- the first transition state in the aqueous cleavage of the Si-O bond of Si(OSiH3)3-OH (a cluster model of SiO2) by F⁻, 3 further explicit waters, etchant at 1 mol/L, associative path; at this point: Si-F forms: ωB97M-V/SMD//B3LYP-D4 Wiberg index for the partially formed Si-F bond 0.16
- the second transition state in the aqueous cleavage of the Si-F bond of Si(OH)3-F by OH⁻, 6 further explicit waters, etchant at 1 mol/L, associative path; at this point: Si-F breaks: ωB97M-V/SMD//B3LYP-D4 bond order (Wiberg) of the Si–F linkage to the departing fragment 0.19, IAO charge on the central Si atom 1.91 e, IAO charge on the leaving F -0.73 e